Calculated properties

[scalar-relativistic Hartree-Fock] pair of neutral Zn and Cs atoms in vacuum, lowest electronic state found, head-on collision, by centre-of-mass energy (remark: not checked against measurements): apsis of the collision at 1000 eV = 0.652 Å, apsis of the collision at 3000 eV = 0.463 Å
[r2SCAN ΔSCF on r2SCAN+rVV10 geometries] hydroxylated (010) surface of β-Ga₂O₃ with OH densities of 5.8 nm⁻² (terminal) and 5.8 nm⁻² (bridging), Ga atom (in GaHO; bonded to O, and to 4 O of the surface) of the adsorbed product of the step (O)2GaEt* + H2O → (O)2Ga(OH)* + C2H6 (earlier: GaEt3 binds at O-H and loses Et as C2H6, then the grafted group loses Et as C2H6 to another O-H), coverage 0.73 per nm² (remark: not checked against measurements; the product may have lower forms): core-level Ga 2p3/2 binding-energy shift (relative to Ga bonded to 3 C in gaseous GaEt3) = -0.32 eV, initial-state part of the Ga 2p3/2 shift (relative to Ga bonded to 3 C in gaseous GaEt3) = -0.17 eV, final-state (screening) part of the Ga 2p3/2 shift (relative to Ga bonded to 3 C in gaseous GaEt3) = -0.15 eV
[DFT (LDA)] Ti-substituted ZrO₂ (monoclinic, P21/c) with a Ti cation fraction of 3.12%, stress-free, one quasi-random Zr31TiO64 cell (remark: not checked against measurements): pseudocubic lattice parameter, shortest axis = 5.075 Å, intermediate-length cell edge in the pseudocubic setting = 5.172 Å, longest pseudocubic lattice parameter = 5.234 Å
[B2GP-PLYP-D3(BJ)//ωB97X-D3(BJ)] gaseous BiCl3, name: bismuth trichloride (remark: not checked against measurements): VIE = 10.78 eV, adiabatic IE = 10.48 eV, VEA = 1.38 eV, adiabatic electron affinity EA_ad = 2.32 eV, anion vertical detachment energy = 3.79 eV
[r2SCAN with HSE06 band edges] wurtzite GaN (P6₃mc), point defect Tiᵢ, with the pure elements as reservoirs (remark: a lower state may be missing; an unsure finite-size correction; not checked against measurements): formation energy (E_F = E_g/2) = 3.37 eV, equilibrium charge state for a mid-gap Fermi level = 3 e
[ωB97X-D3(BJ)] gaseous GaMeCl2, name: dichloro(methyl)gallium: distance between the gallium and carbon atoms = 1.940 Å, Ga–Cl interatomic distance (central atom to ligand) = 2.133 Å, angle subtended at Ga by C and Cl = 123 deg, bond angle ∠(Cl–Ga–Cl) = 114 deg
[RPBE//rev-vdW-DF2] SiH₃OC(CH₃)(CHC(CH₃)(O))(a) → SiH₂OC(CH₃)(CHC(CH₃)(O))(a) + H(a) on CoSi (100) with Co/Si termination (remark: it probably has a faster way to split): transition-state level on the energy profile, with the gas-phase reactant as zero = -0.90 eV
[ωB97M-V//ωB97X-D3(BJ)] dissociative attachment process e + CHClI₂ → I⁻ + CHClI in the gas phase (remark: not checked against measurements): thermodynamic threshold energy at 0 K = -1.10 eV
[scalar-relativistic Hartree-Fock] pair of neutral Ga and Sn atoms in vacuum, lowest electronic state found, relative to the separate atoms (remark: not checked against measurements): interaction energy ΔE_int at 2.2 Å = 0.002 eV, interaction energy ΔE_int at 2.4 Å = -0.899 eV
[r2SCAN+rVV10 on rescaled PBEsol geometries] Cu (Fm-3m), kink in the step along [1-10] on the (110) surface, unreconstructed, from the vicinal (15 17 -3) surface with kinks 7.6 Å apart and terraces 9.5 Å wide (remark: this method missed its lab check; not converged with the slab's thickness or the k-mesh): kink creation energy = 170 meV, average thermal kink spacing estimated at 25 °C for non-interacting kinks = 93 nm, average thermal kink spacing estimated at 200 °C for non-interacting kinks = 8.3 nm, average thermal kink spacing estimated at 400 °C for non-interacting kinks = 2.6 nm
[transition-state theory on optB88-vdW//r2SCAN+rVV10] amorphous MoO₃ with 4.1 OH/nm² (model of the native oxide on Mo), reaction C6H11O* + H* → C6H12O at a full inhibitor layer of 3-hexyne (bound by hexyne + H* → C6H11*; 2.7 per nm²), 1.46 nm² cell (remark: r2SCAN+rVV10 missed its lab check on layers' densities and losses; one patch of a glass that a learned potential made; the loss may only thin the layer; the reference surface relaxed to a lower form): log10(r_net / s⁻¹) per site at 150 °C, competing reactions neglected = -14.3, log10(r_net / s⁻¹) per site at 250 °C, competing reactions neglected = -8.0, log10(r_net / s⁻¹) per site at 350 °C, competing reactions neglected = -3.7, log10(r_net / s⁻¹) per site at 450 °C, competing reactions neglected = -0.6
[a collision-limit estimate on ωB97M(2)//PBE0-D3(BJ)] the gas-phase reaction YCp3(NMe3) → YCp3 + NMe3 (remark: not checked against measurements): upper limit of log10 k∞ (k∞ in s⁻¹) at 200 °C = 11.9, upper limit of log10 k∞ (k∞ in s⁻¹) at 300 °C = 13.0
[r2SCAN+rVV10//rev-vdW-DF2] surface reaction Ir(hfac)(CO)₂(ads) → Ir(CO)₂(ads) + hfac(ads) on Ir(111), hfac: hexafluoroacetylacetonate (remark: the same calculation in rev-vdW-DF2 missed its lab check; DFT didn't follow the whole path): activation barrier relative to the adsorbed reactant = 0.81 eV, transition-state level on the energy profile, with the gas-phase reactant as zero = -2.80 eV
[ωB97M-V//r2SCAN+rVV10] fluorinated bixbyite Y₂O₃(111), F areal density 3.1 × 10¹⁴ cm⁻², reaction Y(acac)2* + F* → Y vacancy + YF(acac)2(g) at a top Y atom (originally bonded to 3 O and 3 F), 1.94 nm² cell (remark: not checked against measurements; a state may be metastable): desorption energy of the etching product = 7.39 eV
[r2SCAN ΔSCF] amorphous In-Ga oxide (In:Ga = 1:5), In atom (with a share of the trapped electrons; neighbours O at 2.13, 2.14, 2.15, 2.24 and 2.49 Å; nearest metal Ga at 2.92 Å; 2.0 Å from the defect) at an O vacancy (charge 0; the missing O was bonded to 2 In and 2 Ga; nearest metals In at 2.0 Å, In at 2.0 Å, Ga at 2.1 Å, Ga at 2.5 Å and Ga at 3.1 Å) (remark: not checked against measurements; a learned potential made the glass): In 3d chemical shift in binding energy, referenced to the average of all In sites in the defect-free film = -0.68 eV
[optB88-vdW//rev-vdW-DF2] dissociation of adsorbed SiHI₃ into SiI₃* and H* on Si-terminated Mo₃Si(110) (remark: the same calculation in rev-vdW-DF2 missed its lab check; it probably has a faster way to split; only an estimate, as no saddle converged): activation barrier relative to the adsorbed reactant = 0.88 eV, transition-state level on the energy profile, with the gas-phase reactant as zero = -1.43 eV
[r2SCAN+SOC + Boltzmann transport with a constant mean free path] PdSbTe (P2₁3), r2SCAN structure (remark: not checked against measurements): transverse orbital magnetoresistance ratio averaged over three axes for field times mean free path of 100 T nm = 1.9 %, transverse orbital magnetoresistance ratio averaged over three axes for field times mean free path of 1000 T nm = 56 %, orbital Δρ_∥/ρ_0 averaged over three axes at Bℓ = 100 T·nm = 0.86 %, orbital Δρ_∥/ρ_0 averaged over three axes at Bℓ = 1000 T·nm = 23 %
[r2SCAN+rVV10 on rescaled r2SCAN geometries] TiAl₃ (I4/mmm), migration of the N interstitial (remark: not checked against measurements): activation barrier for 3D migration neglecting zero-point vibrational energy = 1.79 eV, energy barrier to diffusion in 3D with zero-point vibrational energy from r2SCAN = 1.77 eV
[LAK on r2SCAN geometries] amorphous oxide of In and Zn in the atomic ratio 1:1, O atom (bonded to 1 In and 3 Zn at 1.98 to 2.09 Å), defect-free, quenched sample 4 (remark: such values missed their lab check; a learned potential made the glass; the sign means little, as η is near 1): ¹⁷O NMR quadrupolar coupling parameter C_Q = 3.03 MHz
[scalar-relativistic r2SCAN] pair of neutral Nb and La atoms in vacuum, lowest electronic state found, the interaction energy over the bare nuclei's repulsion (remark: not checked against measurements): screening function at r = 0.8 Å = 0.0150, screening function at r = 0.9 Å = 0.0107, screening function at r = 1 Å = 0.00771
[PBEsol ΔSCF on r2SCAN+rVV10 geometries] (0001) surface of β-Si₃N₄ with NH₂ and NH coverages of 6.0 and 6.0 nm⁻², Hf atom (in C6H23HfN6Ti; bonded to 3 N, and to 4 N of the surface) of the adsorbed product of the step Hf-N-H* + Ti(NMe2)4 → Hf-N-Ti(NMe2)3* + HNMe2 (earlier: HfCl4 binds at N-H and loses Cl as HCl, then NH3 replaces the grafted group's Cl with NH2, releasing HCl (three times)), coverage 0.67 per nm² (remark: not checked against measurements; the product may have lower forms; less sure for a transition metal in a compound): Hf 4f7/2 XPS peak shift in binding energy, referenced to Hf with 4 bonded Cl neighbours in HfCl₄ vapour = -5.15 eV
[ωB97X-D3(BJ)] gaseous SiH3SiH2Cl: net dipole moment = 1.44 D
[transition-state theory on r2SCAN+rVV10] a-InGaZnO₄ (6.9 OH/nm²), reaction Mo(CO)6 → Mo(CO)5* + CO, 1.16 nm² cell, gas at 10 Pa (remark: this method missed its lab check on sticking probabilities; one patch of a glass that a learned potential made; the slab has a lower form): Arrhenius activation energy E_a with the adsorbed state as initial state, T = 250 °C = 1.04 eV, base-10 logarithm of the Arrhenius A factor for reaction from the adsorbed precursor state in s⁻¹ at 250 °C = 12.9, log10 of the first-order rate constant for reaction of the adsorbed species, in s⁻¹, at 250 °C = 2.9, decadic logarithm of the reverse reaction rate constant, k in s⁻¹, at 250 °C = 7.4, lg of the reactive collision probability at the surface at 250 °C = -7.9
[r2SCAN+rVV10] one Pt atom on free-standing monolayer 1H-WSe2 with one W vacancy, where it lands from above (remark: this method missed its lab check): z coordinate relative to the sheet's mid-plane = 0.22 Å
[r2SCAN molecular dynamics] HfO₂, knocked-on oxygen atom, monoclinic baddeleyite structure, axes a < b < c, β = 99°, bonded to 3 Hf, 192-atom cell at 0 K, kicked along [0.79 -1 0.68], 33° from pointing at a bonded neighbour, on a line that passes 1.0 Å from the O atom 2.6 Å ahead: max. PKA displacement (E_PKA = 11.9 eV) = 1.87 Å, max. PKA displacement (E_PKA = 14.3 eV) = 2.06 Å, max. PKA displacement (E_PKA = 17.2 eV) = 2.26 Å, max. PKA displacement (E_PKA = 20.6 eV) = 2.47 Å, max. PKA displacement (E_PKA = 24.8 eV) = 2.77 Å, max. PKA displacement (E_PKA = 27.1 eV) = 3.27 Å
[r2SCAN+rVV10] Cu2O(100) with 5.6 bridging OH per nm² (a model of copper's native oxide), reaction RuCp2 → C10H9Ru* + H* (by C-H scission; RuCp2 = bis(cyclopentadienyl)ruthenium), 1.43 nm² cell (remark: not checked against measurements): E(adsorbed products) − E(separated reactants), with the surface annealed = -0.98 eV
[harmonic transition-state theory on optB88-vdW//rev-vdW-DF2] CH₃CH₂C(C)O(ads) → CH₃CHC(C)O(ads) + H(ads) on the Ru(101̄5) surface (remark: the same calculation in rev-vdW-DF2 missed its lab check on barriers): log10(k_f/s⁻¹) at 200 °C = 9.2, log10(k_f/s⁻¹) at 300 °C = 9.8, log10(k_f/s⁻¹) at 400 °C = 10.3, log10 of the site-normalized backward rate constant in s⁻¹ at unit coverages, 300 °C = 6.2
[PBE0-D3(BJ)] the gas-phase reaction ZnH(OtBu) → Zn + tBuOH (remark: not checked against measurements): reaction enthalpy ΔH_r at T = 298 K = 23.8 kJ mol⁻¹, ΔrS(298 K, 1 bar) = 110 J/(mol K)
[PW6B95-D3(BJ)//ωB97X-D3(BJ)] reactant complex of the gas-phase reaction Hf(CH3O)3Cp + HOSiH2OSiH2OH → Hf(OSiH2OSiH2OH)(CH3O)3 + CpH, singlet; path: direct proton transfer from the second OH; second reactant: a molecular model of a pair of neighbouring silanols; surface modeled: silica (remark: not checked against measurements): 298 K enthalpy referenced to the isolated reactants = -79.8 kJ mol⁻¹
[DFT-r2SCAN] amorphous Ru₅₀Zr₅₀ with an Zr vacancy, mean over sites (remark: not checked against measurements; a learned potential made the glass; only 1 site gave a value; sites were chosen for an easy hop of the host's atom): E_m (adjacent Zr atom into the vacancy) = 0.35 eV
[rev-vdW-DF2] adlayer of OH on the Si-terminated (011) surface of MnP-type RhSi (lattice parameters b < a < c), 1.58 nm² cell: electron work function at a surface coverage of 0.6 nm⁻² = 4.88 eV, average Bader charge per adsorbate at a coverage of 0.6 nm⁻² = -0.80 e, electron work function at a surface coverage of 2.5 nm⁻² = 4.91 eV, average Bader charge per adsorbate at a coverage of 2.5 nm⁻² = -0.80 e, electron work function at a surface coverage of 5.1 nm⁻² = 4.93 eV, average Bader charge per adsorbate at a coverage of 5.1 nm⁻² = -0.80 e
[RPBE] ZrSi (Cmcm), Zr–Si vacancy pair (remark: the same calculation in r2SCAN missed its lab check on diffusion in compounds): effective E_f of the defect in stoichiometric material at 300 °C = 3.60 eV